First-principles data

intermetallic CuAl5 in P4/mmm
functional: r²SCAN+rVV10
remark: doubtful
D(E) averaged from about 0.2 eV below to about 0.2 eV above EF: 0.313 states/eV per atom

titanium molybdenum tantalum silicide TiMo2TaSi4 in Pmm2, +3% strain along the [010] axis, no transverse cell relaxation
functional: HSE
D(E) averaged from about 0.2 eV below to about 0.2 eV above EF: 0.317 states/eV per atom
ΔE vs. the undeformed cell: 14.81 meV/atom
tension-positive uniaxial stress: 10.53 GPa

Ti2IrRh in Fm-3m
functional: r²SCAN
D(E) averaged from about 0.2 eV below to about 0.2 eV above EF: 1.257 states/eV per atom
average Fermi velocity: 3.412 10⁵ m/s
Drude ħω_p (rms average over x, y and z): 5.890 eV
mean ρ0 × λ over crystal directions: 5.914 10⁻¹⁶ Ω m²

intermetallic Zr2CuSn in P4/mmm, at the lattice parameters of Ti2CuSn
functional: HSE
D(E) averaged from about 0.2 eV below to about 0.2 eV above EF: 0.601 states/eV per atom

intermetallic Mg6Pd2Ga in P-3m1
functional: GGA-PBEsol
D(E) averaged from about 0.2 eV below to about 0.2 eV above EF: 0.290 states/eV per atom

Ru2IrNi2Al5 in P4mm, +3% uniaxial strain along [100]
functional: SCAN
D(E) averaged from about 0.2 eV below to about 0.2 eV above EF: 0.393 states/eV per atom

ZrMoN2 in Amm2
functional: r²SCAN
D(E) averaged from about 0.2 eV below to about 0.2 eV above EF: 0.254 states/eV per atom

TaMoSe2Te2 in P3m1, -0.8% biaxial strain in the (0001) plane
functional: r²SCAN+rVV10
D(E) averaged from about 0.2 eV below to about 0.2 eV above EF: 0.467 states/eV per atom
ΔE vs. the undeformed cell: 1.851 meV/atom
direction-averaged in-plane stress σip (positive for tension): -1.503 GPa

intermetallic Pt6CdAg3 in Pm, +1.5% (010) biaxial strain
functional: HSE
D(E) averaged from about 0.2 eV below to about 0.2 eV above EF: 0.420 states/eV per atom
direction-averaged in-plane stress σip (positive for tension): 4.667 GPa

TiNbCSi in Pmm2
functional: GGA-PBEsol
D(E) averaged from about 0.2 eV below to about 0.2 eV above EF: 0.621 states/eV per atom
G_VRH: 61.47 GPa
polycrystalline Young's modulus (Hill): 165.0 GPa
Poisson's ratio νH in the Hill approximation: 0.342
longitudinal sound speed in the polycrystalline material: 6.835 km/s
transverse sound velocity vt of the polycrystalline aggregate: 3.346 km/s

Re3SnGe2 in P6/mmm, on the lattice of Mn3SnGe2
functional: LDA (VWN)
D(E) averaged from about 0.2 eV below to about 0.2 eV above EF: 0.760 states/eV per atom

Zn4SSe3 in Pmmm
functional: r²SCAN
D(E) averaged from about 0.2 eV below to about 0.2 eV above EF: 0.215 states/eV per atom

intermetallic Ag2InGa in P4/mmm
functional: DFT-LDA
D(E) averaged from about 0.2 eV below to about 0.2 eV above EF: 0.333 states/eV per atom

intermetallic SrMgAu2 in P4/mmm
functional: MS-B86bl
D(E) averaged from about 0.2 eV below to about 0.2 eV above EF: 0.450 states/eV per atom

intermetallic PdGa in Pm-3m
functional: WC
D(E) averaged from about 0.2 eV below to about 0.2 eV above EF: 0.333 states/eV per atom
average Fermi velocity: 8.833 10⁵ m/s

AgSeF6 in Fm-3m, at the lattice parameters of AgTeF6
functional: DFT-LDA
D(E) averaged from about 0.2 eV below to about 0.2 eV above EF: 0.164 states/eV per atom

zirconium niobium nitride ZrNbN2 in P4/mmm, under +1.12% shear between [110] and [001]
functional: HSE
D(E) averaged from about 0.2 eV below to about 0.2 eV above EF: 0.368 states/eV per atom
average Fermi velocity: 9.655 10⁵ m/s
ΔE vs. the undeformed cell: 0.572 meV/atom
shear stress τ: 1.489 GPa

intermetallic AgAuSn8 in C222
functional: vdW-DF-cx
D(E) averaged from about 0.2 eV below to about 0.2 eV above EF: 0.468 states/eV per atom

tantalum telluride TaTe2 in P6_3/mmc, at the lattice parameters of VTe2
functional: HSE
D(E) averaged from about 0.2 eV below to about 0.2 eV above EF: 0.658 states/eV per atom

Ca2N2F in C2/c, +2% (001) biaxial strain
functional: GGA-PBEsol
D(E) averaged from about 0.2 eV below to about 0.2 eV above EF: 0.273 states/eV per atom
ΔE vs. the undeformed cell: 4.409 meV/atom
direction-averaged in-plane stress σip (positive for tension): 2.349 GPa

intermetallic PdAg3 in I4/mmm
functional: LDA (VWN)
D(E) averaged from about 0.2 eV below to about 0.2 eV above EF: 0.290 states/eV per atom

tantalum silicide TaSi2 in P4/nmm, at the lattice parameters of TaGe2
functional: r²SCAN+SOC
D(E) averaged from about 0.2 eV below to about 0.2 eV above EF: 0.398 states/eV per atom

tantalum vanadium silicide TaVSi4 in Cm
functional: rev-vdW-DF2
D(E) averaged from about 0.2 eV below to about 0.2 eV above EF: 0.587 states/eV per atom

NbF4 in I4/mmm, +2% uniaxial strain along [100]
functional: HSE
D(E) averaged from about 0.2 eV below to about 0.2 eV above EF: 0.248 states/eV per atom

intermetallic HfNi3 in Pm-3m
functional: optB88-vdW
remark: doubtful: the average over energy may be far from the value at the Fermi level itself, and can even change the other way
D(E) averaged from about 0.2 eV below to about 0.2 eV above EF: 0.846 states/eV per atom

HfTiNbC3 in I4mm
functional: GGA-PBEsol
D(E) averaged from about 0.2 eV below to about 0.2 eV above EF: 0.264 states/eV per atom
G_VRH: 205.4 GPa
polycrystalline Young's modulus (Hill): 493.5 GPa
C11: 539.9 GPa
C12: 171.5 GPa
C13: 112.8 GPa

niobium palladium silicide Nb2PdSi2 in Immm
functional: HSE03
D(E) averaged from about 0.2 eV below to about 0.2 eV above EF: 0.252 states/eV per atom

platinum cadmium phosphide Pt5CdP in P4/mmm
functional: WC
D(E) averaged from about 0.2 eV below to about 0.2 eV above EF: 0.453 states/eV per atom

intermetallic ZrTiPt in Imma
functional: OFR2
D(E) averaged from about 0.2 eV below to about 0.2 eV above EF: 0.935 states/eV per atom

intermetallic NbRh in P4/mmm
functional: BEEF-vdW
D(E) averaged from about 0.2 eV below to about 0.2 eV above EF: 0.866 states/eV per atom
average Fermi velocity: 5.853 10⁵ m/s

intermetallic CaIn3Zn in I4mm
functional: HSE
D(E) averaged from about 0.2 eV below to about 0.2 eV above EF: 0.199 states/eV per atom

intermetallic ScIrGa2 in Cmcm
functional: HISS
D(E) averaged from about 0.2 eV below to about 0.2 eV above EF: 0.430 states/eV per atom